First-principles data

Compound  Symmetry  Functional  Result
hexagonal Mg7P3  P6_3mc  PET-OMat-S (machine-learned potential)  Hill-averaged shear modulus G_H 14.36 GPa; polycrystalline Young's modulus (Hill) 39.13 GPa; elastic constant C11 64.05 GPa; elastic constant C12 37.52 GPa; elastic constant C13 41.34 GPa; elastic constant C33 56.95 GPa
Zr2Ti5C3N4  R3m  PET-OMat-S (machine-learned potential)  Hill-averaged shear modulus G_H 156.4 GPa; polycrystalline Young's modulus (Hill) 387.9 GPa; elastic constant C11 451.2 GPa; elastic constant C12 143.2 GPa; elastic constant C13 151.9 GPa; elastic constant C33 442.4 GPa
SrPdSb  P63/mmc  PET-OMat-S (machine-learned potential)  Hill-averaged shear modulus G_H 17.73 GPa; polycrystalline Young's modulus (Hill) 47.95 GPa; elastic constant C11 105.2 GPa; elastic constant C12 76.10 GPa; elastic constant C13 34.80 GPa; elastic constant C33 50.31 GPa
cubic Ti5Ni3  Im-3m  PET-OMat-S (machine-learned potential)  Hill-averaged shear modulus G_H 30.63 GPa; polycrystalline Young's modulus (Hill) 85.41 GPa; elastic constant C11 177.4 GPa; elastic constant C12 113.1 GPa; elastic constant C44 29.65 GPa; ν_H 0.394